Task: estimate the DFT-PBEsol result for Mg₄ZnCdO₆ (space group Pm).
Answer: mean separation ⟨d⟩ between zinc and its 6 closest neighbors 2.176 Å and mean separation ⟨d⟩ between cadmium and its 6 closest neighbors 2.271 Å